Simulation summary

## monoclinic scandium dioxide (#12), (001) biaxial strain, ε = +1.2%
hybrid DFT (HSE06) results
remark: doubtful
hole effective mass m_h* harmonically averaged over directions: 1.688 m0

## orthorhombic LiGaSnSe4 (#40)
r2SCANh results
remark: doubtful: it includes the strain energy of another functional's geometry
energy relative to the I-4 ordering: 75.26 meV atom⁻¹

## monoclinic Sn2CdHgS4 (#10)
hybrid DFT (HSE06) results
D(E) averaged from about 0.2 eV below to about 0.2 eV above E_F: 0.092 states/eV per atom

## triclinic Mg4Sn3GeAs8 (#1), uniaxial strain ε = +1% along [001]
hybrid DFT (HSE06) results
theoretical direct gap E_g,dir: 1.362 eV
strain energy per atom: 0.411 meV atom⁻¹
uniaxial stress σ (positive in tension): 0.660 GPa

## rhombohedral Sc2Al3BN6 (#146), (0001) biaxial strain, ε = +2%
DFT (PBEsol) results
strain energy per atom: 7.147 meV atom⁻¹
average in-plane normal stress (+ tensile, − compressive): 5.329 GPa

## Ca2Lu2O5 (P4/mmm)
HISS+SOC results
theoretical energy gap: 4.0 eV

## tetragonal ZrScTi2Ni8In4 (#139)
DFT (r2SCAN) results
density ρ: 8.221 g/cm³
average nearest-neighbor distance: 2.639 Å
lattice parameter a: 6.153 Å
cell length c: 12.39 Å
average In-site bond length (first coordination sphere): 2.784 Å

## Fr2KI3 (P-3m1), P3m1 order with 17% unlike pairs
hybrid DFT (HSE06) results
theoretical energy gap: 4.4 eV